SCAN predicts that NaCa2CsCl6 (R3) (remark: doubtful) has a hole effective mass (harmonic mean over directions) of 2.472 m_e.
DFT (LDA) predicts that Cr4Ir3Rh (I4/mmm) has a cell volume per atom of 12.4 Å^3/atom.
DFT (r2SCAN) predicts that TaWRu₄Ir₂ (C2/m, no. 12) has a cell volume per atom of 14.4 Å^3/atom.
MACE-MPA-0 (machine-learned potential) gives TiCr₃ (Immm, no. 71) a lowest optical phonon frequency at Γ (imaginary shown as negative) of 157.0 cm-1.
MACE-MPA-0 (machine-learned potential) gives Ta₃Ru₄Cu (Pmmm, no. 47) a cell volume per atom of 15.2 Å^3/atom.
r2SCAN+D3(BJ)-ATM gives Cd₃In₃P₃SeS₂ (Cm, no. 8) (remark: doubtful) a one-third of the trace of the high-frequency dielectric tensor of 7.637 and a mean long-wavelength refractive index of 2.764.
DFT (PBEsol) predicts that WV3C4 (Pmm2) has a lowest optical phonon frequency at Γ (imaginary shown as negative) of 178.2 cm-1.
DFT (PBEsol) gives Hf5GeN8 (R-3m) a formation energy of -1.32 eV/atom.